PBEsol ΔSCF on r²SCAN+rVV10 geometries gives an S atom (bonded to C, and to 2 Ru of the surface) of intact adsorbed COS on Ru(0001) with one hcp-bound O atom per four top-layer Ru atoms (2×2 periodicity) (adsorption density 0.99 nm⁻²) (remark: its lab check passed, but had no case like this; partly dissociated, with a bond stretched by over 18%; at best metastable, as a reacted form is lower) a S 2p3/2 core-level binding energy relative to EF (calibrated against one experimental peak) of 162.19 eV.
PBEsol ΔSCF on r²SCAN+rVV10 geometries gives an S atom (bonded to 3 Si of the surface) of adsorbed atomic S on Si-terminated bare CoSi2(111) surface (outermost trilayer Si-Co-Si) (adsorption density 0.91 nm⁻²) (remark: its lab check passed, but had no case like this; a bond of the surface opens) a S 2p3/2 core-level binding energy relative to EF (calibrated against one experimental peak) of 161.79 eV.
HSE06 ΔSCF on r²SCAN+rVV10 geometries predicts that an S atom (in SH; bonded to H, and to Ga of the surface) of reacted H2S (split into SH (on Ga) and H (on N)) on clean GaN(10-10) surface (adsorption density 1.01 nm⁻²) (remark: its lab check passed, but had no case like this; other products may be lower) has a S 2p3/2 binding energy (referenced to the vacuum level of the adsorbate-free surface, calibrated to one measured line) of 166.94 eV.
r²SCAN ΔSCF on r²SCAN+rVV10 geometries predicts that an S atom (bonded to 2 C) of gaseous diethyl sulfide (Et2S) (single molecule in vacuum) has a S 2p3/2 binding energy (referenced to the vacuum level, calibrated to one measured line) of 168.44 eV, a shift in S 2p3/2 core ionisation energy relative to sulfur attached to 2 H in H2S gas of -1.76 eV, an initial-state component of the S 2p3/2 binding energy shift with respect to S coordinated by 2 H atoms in gaseous H2S of -0.74 eV and a screening contribution to the S 2p3/2 binding energy shift with respect to S bound to 2 H atoms in gaseous H2S of -1.02 eV.
RPBE ΔSCF on r²SCAN+rVV10 geometries predicts that an S atom (bonded to 3 O and C) of intact adsorbed MeSO3H on clean TiN(100) surface (adsorption density 0.86 nm⁻²) (remark: its lab check passed, but had no case like this; at best metastable, as a reacted form is lower) has a S 2p3/2 core-level binding energy relative to EF (calibrated against one experimental peak) of 169.44 eV.
RPBE ΔSCF on r²SCAN+rVV10 geometries predicts that an S atom (bonded to O and 2 Cl) of gaseous thionyl chloride (SOCl2) (single molecule in vacuum) has a S 2p3/2 binding energy (referenced to the vacuum level, calibrated to one measured line) of 174.09 eV and a shift in S 2p3/2 core ionisation energy relative to sulfur attached to 2 H in H2S gas of 3.89 eV.
RPBE ΔSCF on r²SCAN+rVV10 geometries predicts that an S atom (in C2H5S; bonded to C, and to 3 Co of the surface) of the adsorbed product of the step EtSH → SEt* + H* (EtSH dissociates at a bond to H) on pristine Co(0001) (adsorption density 1.19 nm⁻²) (remark: its lab check passed, but had no case like this; the product may have lower forms) has a S 2p3/2 core-level binding energy relative to EF (calibrated against one experimental peak) of 162.21 eV.
r²SCAN ΔSCF on r²SCAN+rVV10 geometries gives an S atom (bonded to C and S; one of 2 alike) of gaseous dimethyl disulfide (Me2S2) (single molecule in vacuum) a S 2p3/2 binding energy (referenced to the vacuum level, calibrated to one measured line) of 169.25 eV, a shift in S 2p3/2 core ionisation energy relative to sulfur attached to 2 H in H2S gas of -0.95 eV, an initial-state component of the S 2p3/2 binding energy shift with respect to S coordinated by 2 H atoms in gaseous H2S of 0.13 eV and a screening contribution to the S 2p3/2 binding energy shift with respect to S bound to 2 H atoms in gaseous H2S of -1.08 eV.
r²SCAN ΔSCF on r²SCAN+rVV10 geometries gives an S atom (bonded to H and C, and to 2 Mo of the surface) of intact adsorbed EtSH on pristine Mo(110) (adsorption density 0.89 nm⁻²) (remark: its lab check passed, but had no case like this; at best metastable, as a reacted form is lower) a S 2p3/2 core-level binding energy relative to EF (calibrated against one experimental peak) of 164.02 eV.
r²SCAN ΔSCF on r²SCAN+rVV10 geometries gives an S atom (in CH3O2S; bonded to 2 O and C, and to W of the surface) of reacted MeSO3H (split into CH3O2S (on W) and OH (on W)) on pristine W(110) (adsorption density 0.88 nm⁻²) (remark: its lab check passed, but had no case like this; other products may be lower) a S 2p3/2 core-level binding energy relative to EF (calibrated against one experimental peak) of 166.45 eV.
PBEsol ΔSCF on r²SCAN+rVV10 geometries predicts that an S atom (in C12H15HfS; bonded to H and Hf; accepting 2 H bonds from O) of the adsorbed product of the step O-Hf(MeCp)2(OMe)* + H2S → O-Hf(MeCp)2(SH)* + MeOH (earlier: Hf(MeCp)2Me(OMe) binds at O-H and loses Me as CH4) on α-cristobalite SiO2(101) with 4.9 single silanols per nm² (coverage 0.61 per nm²) (remark: its lab check passed, but had no case like this; the product may have lower forms) has a S 2p3/2 binding energy (referenced to the vacuum level of the adsorbate-free surface, calibrated to one measured line) of 167.94 eV.
r²SCAN ΔSCF on r²SCAN+rVV10 geometries gives an S atom (bonded to O and Al of the surface; accepting an H bond from O) of reacted atomic S (turned into HOS (with OH from the slab, on Al)) on Al2O3 (amorphous, 7.2 surface OH per nm²) (adsorption density 0.90 nm⁻²) (remark: its lab check passed, but had no case like this; one small patch, and a learned potential made the glass; the surface is metastable, as it has a lower form; other products may be lower; less sure, as electrons probably drifted into a level that the hole pulls down) a S 2p3/2 binding energy (referenced to the vacuum level of the adsorbate-free surface, calibrated to one measured line) of 168.38 eV.
RPBE ΔSCF on r²SCAN+rVV10 geometries predicts that an S atom (in OS; bonded to O, and to 3 Rh of the surface) of reacted SOCl2 (split into OS (on Rh) and 2 × Cl (on Rh)) on pristine Rh(111) (adsorption density 1.01 nm⁻²) (remark: other products may be lower) has a S 2p3/2 core-level binding energy relative to EF (calibrated against one experimental peak) of 163.93 eV.
RPBE ΔSCF on r²SCAN+rVV10 geometries gives an S atom (bonded to C, and to Al and Ni of the surface) of intact adsorbed COS on clean NiAl(110) surface (adsorption density 1.08 nm⁻²) (remark: its lab check passed, but had no case like this; at best metastable, as a reacted form is lower) a S 2p3/2 core-level binding energy relative to EF (calibrated against one experimental peak) of 161.98 eV.
r²SCAN ΔSCF on r²SCAN+rVV10 geometries gives an S atom (bonded to H and C, and to Hf of the surface; accepting an H bond from N) of intact adsorbed EtSH on aminated m-HfO2(001) with 3.8 bridging NH2/nm² and 3.8 bridging OH/nm² (adsorption density 0.95 nm⁻²) (remark: its lab check passed, but had no case like this; the surface is metastable, as it has a lower form) a S 2p3/2 binding energy (referenced to the vacuum level of the adsorbate-free surface, calibrated to one measured line) of 168.58 eV.
RPBE ΔSCF on r²SCAN+rVV10 geometries predicts that an S atom (bonded to H and C, and to Cu of the surface) of intact adsorbed MeSH on pristine Cu(111) (adsorption density 1.14 nm⁻²) (remark: its lab check passed, but had no case like this) has a S 2p3/2 core-level binding energy relative to EF (calibrated against one experimental peak) of 163.76 eV.
RPBE ΔSCF on r²SCAN+rVV10 geometries gives an S atom (bonded to C, and to Si and Ni of the surface) of intact adsorbed COS on bare NiSi(010), in the setting Pnma, whose b is the shortest axis (coverage 0.89 per nm²) (remark: its lab check passed, but had no case like this; the thin slab distorts; the surface is metastable, as it has a lower form) a S 2p3/2 core-level binding energy relative to EF (calibrated against one experimental peak) of 162.34 eV.
PBEsol ΔSCF on r²SCAN+rVV10 geometries gives an S atom (in CH3O3S, which has no bond to the surface; bonded to 3 O and C; accepting an H bond from N) of reacted MeSO3H (split into CH3O3S (with no bond to the surface) and H (on N)) on Si3N4(0001) (β phase, NH2: 6.0 nm⁻², NH: 6.0 nm⁻²) (adsorption density 0.67 nm⁻²) (remark: its lab check passed, but had no case like this; other products may be lower) a S 2p3/2 binding energy (referenced to the vacuum level of the adsorbate-free surface, calibrated to one measured line) of 171.46 eV.
HSE06 ΔSCF on r²SCAN+rVV10 geometries gives an S atom (in F4S, which has no bond to the surface; bonded to 4 F) of reacted SF6 (split into F4S (with no bond to the surface) and 2 × F (on Si)) on Si(100)-(2×1), with one OH and one H on each dimer, and every OH on the same side of the row (coverage 0.85 per nm²) (remark: its lab check passed, but had no case like this; other products may be lower; less sure, as electrons probably drifted into a level that the hole pulls down; a charge-transfer final state, so the main line may lie higher) a S 2p3/2 binding energy (referenced to the vacuum level of the adsorbate-free surface, calibrated to one measured line) of 174.32 eV.
RPBE ΔSCF on r²SCAN+rVV10 geometries predicts that an S atom (in F2S; bonded to 2 F, and to O and Ir of the surface) of reacted SF4 (split into F2OS (with O from the slab, on Ir) and 2 × F (on Ir)) on (2×2)-O_fcc/Ir(111) at θ_O = 0.25 (adsorption density 0.98 nm⁻²) (remark: its lab check passed, but had no case like this; other products may be lower) has a S 2p3/2 core-level binding energy relative to EF (calibrated against one experimental peak) of 167.29 eV.
HSE06 ΔSCF on r²SCAN+rVV10 geometries predicts that an S atom (in C2H5S; bonded to C, and to 2 Zr of the surface) of the adsorbed product of the step OH* + EtSH → SEt* + H2O on (-111)-oriented monoclinic ZrO2 after surface hydroxylation (4.5 × 10¹⁴ OH/cm² in bridging sites) (adsorption density 0.75 nm⁻²) (remark: its lab check passed, but had no case like this; the product may have lower forms) has a S 2p3/2 binding energy (referenced to the vacuum level of the adsorbate-free surface, calibrated to one measured line) of 166.07 eV.
HSE06 ΔSCF on HSE06+D3(BJ) geometries gives the mean line of the regular S atoms inside the monolayer WS2 in a stack of amorphous HfO2 on monolayer WS2 (remark: one small model of the interface) a core-level S 2p3/2 binding energy (from the valence band maximum of monolayer WS2, calibrated to one measured line) of 161.30 eV.
HSE06 ΔSCF on r²SCAN+rVV10 geometries gives a surface S atom (bonded to As and 2 Ga; 0.4 Å below the surface's top heavy atom; one of 4 alike) of GaAs(100)-(2×2), ending in As-S pairs (remark: its lab check passed, but had no case like this) a S 2p3/2 binding energy (referenced to the vacuum level, calibrated to one measured line) of 167.03 eV.
RPBE ΔSCF on r²SCAN+rVV10 geometries gives an S atom (bonded to 2 C, and to Ru and Al of the surface) of intact adsorbed thiophene on clean RuAl(110) surface (adsorption density 1.00 nm⁻²) (remark: its lab check passed, but had no case like this; at best metastable, as a reacted form is lower) a S 2p3/2 core-level binding energy relative to EF (calibrated against one experimental peak) of 163.14 eV.
HSE06 ΔSCF on r²SCAN+rVV10 geometries gives an S atom (in C2H5S; bonded to C, and to 3 Y of the surface) of the adsorbed product of the step OH* + EtSH → SEt* + H2O on hydroxylated bixbyite Y2O3(111) surface with 3.1 bridging OH groups per nm² (adsorption density 0.52 nm⁻²) (remark: its lab check passed, but had no case like this; the product may have lower forms) a S 2p3/2 binding energy (referenced to the vacuum level of the adsorbate-free surface, calibrated to one measured line) of 165.71 eV.
r²SCAN ΔSCF on r²SCAN+rVV10 geometries predicts that an S atom (in C2H5S; bonded to C, and to Ga of the surface; accepting an H bond from O) of the adsorbed product of the step OH* + EtSH → SEt* + H2O on (010)-oriented β-Ga2O3 with a hydroxylated surface (terminal OH: 5.8 × 10¹⁴ cm⁻², bridging OH: 5.8 × 10¹⁴ cm⁻²) (adsorption density 0.73 nm⁻²) (remark: its lab check passed, but had no case like this; the product may have lower forms) has a S 2p3/2 binding energy (referenced to the vacuum level of the adsorbate-free surface, calibrated to one measured line) of 166.82 eV.
HSE06 ΔSCF on r²SCAN+rVV10 geometries predicts that an S atom (in ClOS; bonded to O and Cl) of reacted SOCl2 (split into ClOS (on Si) and Cl (on Ge)) on Si0.5Ge0.5(100)-(2×1):H with one H per dimer atom (adsorption density 0.82 nm⁻²) (remark: its lab check passed, but had no case like this; one random arrangement of the alloy; other products may be lower; less sure, as electrons probably drifted into a level that the hole pulls down) has a S 2p3/2 binding energy (referenced to the vacuum level of the adsorbate-free surface, calibrated to one measured line) of 169.40 eV.
r²SCAN ΔSCF on r²SCAN+rVV10 geometries gives an S atom (in CH3O3S; bonded to 3 O and C) of the adsorbed product of the step OH* + MeSO3H → O3SMe* + H2O on hydroxylated MgO(111), with 13.1 bridging OH per nm² (coverage 1.09 per nm²) (remark: its lab check passed, but had no case like this; the product may have lower forms) a S 2p3/2 binding energy (referenced to the vacuum level of the adsorbate-free surface, calibrated to one measured line) of 171.69 eV.